Calculated properties

r²SCAN run on Pd4SiGe3 in Pm finished: electronic DOS in a window of about ±0.2 eV centered on the Fermi energy = 0.281 states/eV per atom
PBEsol run on SiGe7 in P-43m, ε_biax = -0.8% in the (111) plane finished: mean atomic volume = 22.3 Å³ per atom
LAK run on Sr3HfZrO7 in I4mm (remark: doubtful: it includes the strain energy of another functional's geometry) finished: ΔHf = -3.56 eV atom⁻¹
PBE run on yttrium gallium aluminum arsenide Y4GaAlAs6 in P3m1 finished: electron band mass = 0.11 m0
PET-MAD-S 1.6 (machine-learned potential) run on WGe2SiO8 in Immm (remark: without LO-TO splitting) finished: highest phonon wavenumber at q = 0 (without LO–TO splitting) = 856 cm⁻¹
SevenNet-l3i5 (machine-learned potential) run on PbTiO2Te in P4mm finished: ΔHf = -1.66 eV atom⁻¹
RPBE run on BiSbSeTe2, sheet, +2% biaxial strain in its plane finished: calculated band gap = 0.56 eV
CHGNet 0.3.0 (machine-learned potential) run on Pb3SeTe2 in P-3m1 finished: Voigt–Reuss–Hill shear modulus = 3.06 GPa, aggregate Young's modulus Y (VRH) = 8.88 GPa, C11 = 35.39 GPa, C12 = 29.52 GPa, C13 = 28.61 GPa, C33 = 34.97 GPa